Computed values

HSE predicts that BaTlSe₂ [I-42m] has a calculated Eg^dir of 2.20 eV. r²SCAN predicts that LuBa₂NaF₈ [Cm] has a calculated Eg^dir of 6.03 eV.